Computed values

Compound, Symmetry, Functional, Atomic volume [A^3/atom]
copper cadmium sulfide CuCdS2, "C2/m, monoclinic", PET-OMAD-S (machine-learned potential), 19
inverse perovskite strontium lithium hydride, -, GGA-PBEsol, 11